First-principles data

Crystal; Case; Method; Remark; Binding energy Eb of the molybdenum 3d5/2 level with respect to the Fermi energy after calibration to one experimental line [eV]; Binding energy offset of the molybdenum 3d5/2 photoemission peak from the substrate's own peak [eV]
bare Mo(110); "surface Mo atom (bonded to H and 10 Mo, and to N of the adsorbate; 0.1 Å above the adsorbate-free surface's top heavy atom) beside the adsorbed product of the step N2H4 → NHNH2* + H* (N2H4 dissociates at a bond to H), coverage 0.89 per nm²"; RPBE ΔSCF on r2SCAN+rVV10 geometries; the product may have lower forms; 227.85; -0.04